[DFT-LDA] MnCoSb2As2 (Pm): D(E) averaged from about 0.2 eV below to about 0.2 eV above EF = 0.654 states/eV per atom, spin polarisation near the Fermi level = -47.99 %, maximum local spin moment = 0.832 Bohr magnetons
[SCAN] RuNiGe4 (R-3m): D(E) averaged from about 0.2 eV below to about 0.2 eV above EF = 0.453 states/eV per atom